First-principles data

| formula | space group | functional | result |
|---|---|---|---|
| AgCuS$_2$ | Pmmm, No. 47 | r2SCAN | principal EFG component V$_{zz}$ at the Ag site 15.1 ×10²¹ V/m²; η$_Q$(Ag) 0.10; principal EFG component V$_{zz}$ at the Cu site 1.65 ×10²¹ V/m²; η$_Q$(Cu) 0.69; Cu quadrupolar coupling constant C$_Q$ (absolute value) 8.80 MHz; highest ν$_{NQR}$(Cu) 4.74 MHz |
| CaGdON | P4/mmm | r2SCAN | conduction-band effective mass 0.10 m_0 |
| RaH2Br4 | Fdd2 | r2SCAN+rVV10 | principal EFG component V$_{zz}$ at the Ra site -15.8 ×10²¹ V/m²; η$_Q$(Ra) 0.14; principal EFG component V$_{zz}$ at the H site 0.88 ×10²¹ V/m²; η$_Q$(H) 0.04; H quadrupolar coupling constant C$_Q$ (absolute value) 0.061 MHz; highest ν$_{NQR}$(H) 0.046 MHz |
| Ba2Ag5Al5 | Pmmm | r2SCAN | hyperbolic bandwidth 0.00 eV; ⟨ε$_2$^inter⟩ (800–2500 nm) 28 |
| YAlB4 | Pbam | r2SCAN | bulk modulus B 182 GPa |
| Tl2CdMnBr6 | R-3 | HSE06 | max abs(m) in Mn atomic spheres 4.53 μB |
| Ba$_5$Zn$_3$ | P4/mmm, No. 123 | r2SCAN+rVV10 | elastic modulus c$_{11}$ 36.2 GPa; elastic modulus c$_{12}$ 9.0 GPa; elastic modulus c$_{13}$ 8.3 GPa; elastic modulus c$_{33}$ 25.0 GPa; elastic modulus c$_{44}$ 8.1 GPa; elastic modulus c$_{66}$ 13.8 GPa |
| K2Cu2IrO6 | R-3m | r2SCAN+U | ε$_2$ at 0.5 eV excluding the intraband (Drude) term 30; ε$_2$ at 0.75 eV excluding the intraband (Drude) term 45; ε$_2$ at 1 eV excluding the intraband (Drude) term 14; ε$_2$ at 1.25 eV excluding the intraband (Drude) term 5.7; ε$_2$ at 1.5 eV excluding the intraband (Drude) term 3.8; ε$_2$ at 2 eV excluding the intraband (Drude) term 3.8 |